Simulation summary

Task: estimate the PBEsol result for triclinic ordered Al₀.₅In₀.₅Te₀.₅S₂.₅ (space group P1).
Answer: electron effective mass 0.83 electron masses